Simulation summary

According to PBEsol, VIrAl2(110) surface (#225) (4.3 Å film) has a workfunction of 4.5 eV.
At the vdW-DF-C09 level, CaPd2Sn(10-10) surface (#194) (3.9 Å film) shows a workfunction of 3.1 eV.